First-principles data

Q: What does r²SCAN give for monoclinic Ag8In2Ga3 (P2/m, no. 10)?
A: The D(EF) is 0.29 per eV per atom.